Computed values

Compound & Functional & Energy per unit interface area [J/m^2] \\
\hline
CdSe(000$\bar{1}$) covered by TiN & DFT (r2SCAN) & 1.40 \\
Ti on Cd2SeTe(110) & DFT (r2SCAN) & -0.138 \\
BeTe(001) covered by ErSb & DFT (r2SCAN) & 0.256 \\
InGaP$_2$(001) covered by Cu & DFT (r2SCAN) & 1.06 \\
InP(100) covered by La & DFT (r2SCAN) & -4.19 \\
In on AlSb(001) & DFT (r2SCAN) & 0.331 \\
CdTe(001) covered by Y & DFT (r2SCAN) & -2.34 \\
Si(100) covered by Ni$_3$Ge & DFT (r2SCAN) & 0.155 \\
InAlAs$_2$(110) covered by NiSi & DFT (r2SCAN) & 1.10 \\
AlAs(001) covered by NiGa & DFT (r2SCAN) & 1.05 \\
ZnS(001) covered by Mg & DFT (r2SCAN) & -1.87 \\
AlSb(001) covered by Mo & DFT (r2SCAN) & 1.02 \\
Ge(110) covered by MoSi$_2$ & DFT (r2SCAN) & 1.63 \\
InP(110) covered by NbB$_2$ & DFT (r2SCAN) & 1.18 \\
SiGe(110) covered by C$_{49}$-TiSi$_2$ & DFT (r2SCAN) & 1.32 \\
Ga$_2$AsP(001) covered by Zn & DFT (r2SCAN) & 0.509 \\
SiGe(100) covered by Cr$_3$Ge & DFT (r2SCAN) & 1.38 \\
ScAs on AlP(110) & DFT (r2SCAN) & 0.292 \\
Mg on CdTe(110) & DFT (r2SCAN) & -0.383 \\
Si(100) covered by TaC & DFT (r2SCAN) & 1.29 \\
GaSb(100) covered by TiSi & DFT (r2SCAN) & 1.16 \\
Sb on GaAs(001) & DFT (r2SCAN) & 0.652 \\
CdSe(0001) covered by ZrSi & DFT (r2SCAN) & -0.335 \\
AlGaAs$_2$(001) covered by LaSi & DFT (r2SCAN) & -0.463 \\